Computed values

| crystal | space group | method | result |
|---|---|---|---|
| NaUO2Cl2 | #38 | r2SCAN+U | net moment 0.00 μB/atom |
| Mg2Rh2Ge | #71 | r²SCAN | interband ε2 (3 eV) 8.2; interband ε2 (5 eV) 8.2 |
| LiCoPtS4 | Imma | r²SCAN | volume 17.1 Å³/atom |
| Ba2Cu3AgSb4 | P-4m2 | r2SCAN+rVV10 | unscreened plasma energy of free electrons 4.38 eV; least unscreened plasma energy over polarisations 2.47 eV; lowest plasmon 12.11 eV; sunlight absorbed by an opaque piece 50 %; daylight through a 10 nm film 35 %; width of hyperbolic range 0.15 eV |
| Tl2PbHfSe4 | C2/c | r2SCAN+rVV10 | quadrupole coupling size (Hf) 121 MHz; highest NQR line (Hf) 23.3 MHz |
| Sr4Sn4O11 | #1 | r²SCAN | distance to the next valence band 1.98 eV |
| RbEr(SO4)2 | P-3 | r²SCAN | distance to the next valence band 0.00 eV |
| ordered TlIn0.5Ga0.5Te2 | #121 | r2SCAN+rVV10 shifted to the HSE06 gap | refractive index at long wavelengths 3.38; electronic permittivity 11.4; refractive index at 589 nm 4.19; birefringence at long wavelengths 0.145; birefringence at 589 nm 0.389; onset of direct absorption at 1 per μm 1.47 eV |
| Ca3Sb2 | P-3m1 | r2SCAN+rVV10 | mean Bader basin volume (Ca) 16.4 Å³; mean Bader basin volume (Sb) 58.8 Å³ |
| Y2NiPt4Si3 | #115 | r²SCAN | absorption of a small sphere in water (400 to 700 nm) 21 μm²/μm³; absorption of a small sphere in water (700 to 1350 nm) 6.6 μm²/μm³ |
| Ca2CrH6 | #225 | r2SCAN+SOC | magnetic anisotropy constant -0.24 MJ/m³; magnetic anisotropy energy -0.14 meV per magnetic atom; spin magnetisation 0.25 T |
| Ag2AsPS4 | P1 | r2SCAN+rVV10 | volume 22.8 Å³/atom |